compound & space group & case & method & remark & result \\
\hline
complex of one oxygen vacancy and 2 hydrogen atoms near the interface of amorphous Al$_2$O$_3$ with the β-Ga$_2$O$_3$($\bar{2}$01) substrate & - & 3.1 Å into the amorphous Al2O3 from interface 1 & HISS & one site in one model; one charge is only metastable; the passivant doesn't stay bonded at the defect; its depth differs with its charge; the same calculation in HSE06 missed its lab check & defect transition energy (+4/+3) measured upward from the top of the β-Ga$_2$O$_3$ valence band 5.75 eV \\
copper & Fm$\bar{3}$m & substitutional Ni-S pair (both on Cu sites), 108-site supercell & PBEsol on rescaled r2SCAN geometries & not checked against measurements; only an order of magnitude, with no vibrational entropy & log₁₀ K$_{pair}$ at 100 °C (dilute-limit equilibrium ratio of pair concentration to the product of isolated-solute concentrations, all per host atom) 2.7; log₁₀ K$_{pair}$ at 400 °C (dilute-limit equilibrium ratio of pair concentration to the product of isolated-solute concentrations, all per host atom) 2.1 \\
interstitial C near the interface of SiO2 on 4H-SiC(1-100) & - & 0.6 Å into the amorphous SiO2 from interface 2, bonded to 1 C + 1 O at charge +2, bonded to 1 C + 2 Si at charge -2 & DFT-HSE06 & one site in one model & spin-only total magnetic moment of the supercell, charge state 0 0.00 μB; nearest-neighbour distance of the C atom (C–O), q = 0 1.336 Å; IAO partial charge on C (charge state 0) -0.01 e \\
a-Ga-Zn-O (cation ratio Ga:Zn = 1:1) & - & O atom (bonded to 2 Ga and 1 Zn; 2.83 Å from the defect) at an O vacancy holding two H (charge +2; as one H on metal and a hydroxyl; the missing O was bonded to 2 Ga and 1 Zn; nearest metals Zn at 1.7 Å, Ga at 1.8 Å, Ga at 3.0 Å, Ga at 3.1 Å and Ga at 3.6 Å) & DFT-r2SCAN & not checked against measurements; a learned potential made the glass; includes a lasting rearrangement of the glass; without the cell's charged background, about 0.2 eV higher per unit of positive charge; with the core hole its sign may differ & initial-state ΔBE(O 1s) vs. the O mean in the defect-free film -0.06 eV; initial-state contribution to the O 1s binding energy shift, referenced to the same atom with no defect present 0.08 eV \\
4H-carborundum & - & Mg–P complex (Mg$_{\mathrm{Si}}$–P$_{\mathrm{C}}$), on the quasi-cubic site of C and the quasi-cubic site of Si, net spin 2 μB at charge +1 and 1 μB at charge 0 & HISS & the spin is unsure; such values missed their lab check & Franck–Condon relaxation energy in charge state +1 after a vertical transition from charge state 0 0.46 eV; dimensionless Huang–Rhys coupling constant S for the defect relaxing in charge state +1 from its charge 0 geometry 7.3; effective vibrational energy ħΩ of the charge +1 state along the +1/0 configuration coordinate 56 meV; Franck–Condon relaxation energy in charge state 0 after a vertical transition from charge state +1 0.49 eV; dimensionless Huang–Rhys coupling constant S for the defect relaxing in charge state 0 from its charge +1 geometry 7.4; effective vibrational energy ħΩ of the charge 0 state along the +1/0 configuration coordinate 60 meV \\
amorphous phase of In-Ga-Zn-O with 3:2:1 cation stoichiometry & - & In atom (with a share of the trapped electrons; neighbours O at 2.16, 2.20, 2.24, 2.32 and 2.55 Å; nearest metal In at 2.94 Å; 1.67 Å from the defect) at an O vacancy with one H 2.4 Å away (charge -1; as H on metal; the missing O was bonded to 1 In, 1 Ga and 2 Zn; the metals nearest to the vacant site are In at 1.7 Å, In at 1.9 Å, Ga at 2.5 Å, In at 2.5 Å and In at 3.4 Å) & DFT-r2SCAN & a learned potential made the glass; it may ionize in a larger cell; metals trap two of the electrons, and in HSE06 such forms are almost never as stable as charge +1 & increase in s-electron count within the atomic sphere relative to the same atom without the defect 0.10 \\
alpha-Ti & P63/mmc & Pd migration by the vacancy mechanism, path: the lowest for long-range travel within one plane, on Ti's site, paired with a vacancy of Ti & DFT-r2SCAN & - & E$_m$ 0.88 eV \\
hafnium zirconate & Pc & Sr atom occupying a Hf lattice site (Sr$_{\mathrm{Hf}}$), net spin 1 μB at charge -1 and 0 μB at charge -2 & HISS & one charge is never the lowest (negative U); such values missed their lab check & emission bandwidth at 0 K for electron capture by a center of charge -1 0.66 eV \\